DFT results

α-cristobalite SiO2(101) surface with 4.9 single silanol groups per nm², S atom (in CH3O3S; bonded to 3 O and C) of the adsorbed product of the step OH* + MeSO3H → O3SMe* + H2O, θ = 0.61 nm⁻²; r2SCAN ΔSCF on r2SCAN+rVV10 geometries (remark: not checked against measurements; the product may have lower forms); shift in sulfur 2p3/2 binding energy from that of sulfur bonded to 3 O and C in methanesulphonic acid vapour: -0.03 eV; initial-state part of the S 2p3/2 shift (relative to S bonded to 3 O and C in gaseous MeSO3H): 0.86 eV; final-state (screening) part of the S 2p3/2 shift (relative to S bonded to 3 O and C in gaseous MeSO3H): -0.89 eV